Computed values

We ran rev-vdW-DF2 on a neutral H interstitial in WMoO6 (Amm2) (32-atom cell, from the pure elements) and found that its defect formation energy is 0.43 eV. When a neutral S monovacancy in In2 S1 Se1 (No. 160) (28-site supercell, all Δμ = 0 relative to the elemental phases) is calculated with PBE+D3(BJ), the defect formation energy is 2.56 eV.